First-principles data

OH/H-terminated Si(100)-(2×1), one of each per dimer, with all OH groups on the same side of the dimer row, reaction O-H* + O-Hf(NEtMe)3* → (O)2Hf(NEtMe)2* + HNEtMe (later ligand exchange; following O-H* + Hf(NEtMe)4 → O-Hf(NEtMe)3* + HNEtMe; the grafted Hf is bonded to one O of the surface), A = 1.18 nm² per surface cell | r²SCAN+rVV10 | ZPE correction to Ea -0.03 eV
α-cristobalite SiO2(101) surface with a single-silanol density of 4.9 nm⁻², reaction O-H* + SiMe3Cl + H2O → O-SiMe3* + HCl + H2O (first ligand exchange), A = 1.63 nm² per surface cell | r²SCAN+rVV10 | ZPE(TS) − ZPE(adsorbed state) 0.01 eV | ΔZPE of the transition state relative to the separated reactants 0.15 eV | zero-point correction to the co-adsorption energy of both molecules before reaction 0.14 eV | ZPE correction to the reaction energy, separated reactants → separated products -0.10 eV
Si(111)-2×2 with adatoms, otherwise clean, reaction CH3* + H* → CH4(g) (recombinative desorption) at an adatom and the nearest rest atom (Si-CH3 and Ge-H), A = 1.54 nm² per surface cell | r²SCAN+rVV10 | ZPE correction to Ea -0.17 eV | ΔE_ZPE of the reaction, with the products at infinite separation 0.00 eV